DFT results

formula	symmetry	method	elongation of the Wulff polyhedron	equilibrium morphology flatness	area fraction of the dominant facet family in the Wulff shape [%]	mean specific surface energy of the Wulff polyhedron [J m-2]	formation energy E_f of 5 nm NPs [eV/atom]	particle sphericity from the Wulff construction
Ga3Sc10Sb3	#189	DFT (r2SCAN)	1	1.22	31	1.24	-0.595	0.96